Computed values

Compound & Space group & Method & Remark & ΔE$_{f}$ [eV per atom] & measured \\
\hline
NaCu$_{4}$Sb$_{2}$ & R-3m & PBEsol & doubtful: it includes the strain energy of another functional's geometry & -0.09 & - \\
VAsI & P-6m2 & PET-OMat-S (machine-learned potential) & doubtful: it includes the strain energy of another functional's geometry & -0.15 & - \\
TaNbO$_{5}$ & I4mm & AM05 & doubtful: it includes the strain energy of another functional's geometry & -2.62 & - \\
WS3 & P4/ncc & PBEsol & - & -0.35 & - \\
V3FeSi4 & R3 & PBEsol & - & -0.52 & - \\
In$_{8}$Te$_{3}$Se$_{3}$S$_{2}$ & Pm & PET-MAD-S 1.6+D3(BJ) (machine-learned potential) & - & -0.60 & - \\
In$_{3}$Ga$_{5}$Se$_{6}$S$_{2}$ & P3m1 & r2SCAN+D4 & doubtful: it includes the strain energy of another functional's geometry & -0.67 & - \\
Sn$_{5}$CuO$_{6}$ & Pmm2 & SevenNet-0 (machine-learned potential) & doubtful: it includes the strain energy of another functional's geometry & -1.18 & - \\
Ta$_{3}$WTiC$_{5}$ & Imm2 & PET-MAD-S 1.6 (machine-learned potential) & - & -0.64 & - \\
Nb$_{2}$Zr$_{3}$N$_{5}$ & R-3m & PBE & - & -1.42 & - \\
Hf$_{5}$Si$_{3}$ & P6$_{3}$/mcm & PBE & - & -0.74 & formation enthalpy -559 kJ/mol (298 K) \\
RuIr$_{2}$TaO$_{8}$ & Cmm2 & LAK & doubtful: it includes the strain energy of another functional's geometry & -1.71 & - \\
HfMoN$_{2}$ & P-3m1 & PBE & - & -0.83 & - \\
W2MoCrN4 & P-3m1 & r2SCAN & doubtful & -0.45 & - \\
AgRu$_{3}$ & Pm-3m & PET-OMat-S (machine-learned potential) & - & 0.61 & - \\
Sn$_{2}$ZnO$_{3}$ & Cmme & PBE & doubtful: it includes the strain energy of another functional's geometry & -1.17 & - \\
Cr$_{3}$Pt & P6$_{3}$/mmc & AM05 & doubtful: it includes the strain energy of another functional's geometry & 0.00 & - \\
HfZrTiN$_{3}$ & Imm2 & r2SCAN & doubtful: it includes the strain energy of another functional's geometry & -1.95 & - \\
Sr2Co2SnO7 & P-421m & PBE+U & - & -2.16 & - \\
Lu$_{3}$Cr$_{13}$B$_{2}$ & P6/mmm & PBE & - & 0.11 & - \\
MgCo5F12 & Cmmm & PBE+U & - & -2.62 & - \\
Al$_{3}$Te$_{2}$S & P-3m1 & LDA & doubtful: it includes the strain energy of another functional's geometry & -0.36 & - \\
InBN$_{2}$ & Pmn2$_{1}$ & PBEsol & - & -0.16 & - \\
Si5C4Sn & R3m & revTPSS & doubtful: it includes the strain energy of another functional's geometry & 0.76 & - \\